Crystal; Space group; Theory; Shear modulus G [GPa]; Elastic modulus (E) [GPa]
INSc₂; P6₃/mmc, No. 194; r²SCAN; 64; 155
K₂Nb₃S₆; P6₃/mcm, No. 193; r²SCAN; 37; 92
Ru₂TiV₂; I4/mmm, No. 139; r²SCAN; 104; 273
IrNi₂Pt₂; R3̄m, No. 166; r²SCAN; 109; 284
AsBa₈Bi₃Se₂; P2₁/m, No. 11; r²SCAN; 15; 37
GaS₂Y; R3̄m, No. 166; r2SCAN+rVV10; 30; 75
cubic NaO₃W; -; PBEsol; 109; 282
O₄TeZn; P2/c, No. 13; PBEsol; 61; 160
KNb13O33; Pmmm; PBEsol; 30; 79
Ag₇F₄₈GdInMn₇; P1, No. 1; r2SCAN+U; 16; 41
CsRh4Pd6Zn4As4; I4/mmm; r2SCAN+rVV10; 50; 128
Al₇Os₅Zn; I4mm, No. 107; r²SCAN; 127; 318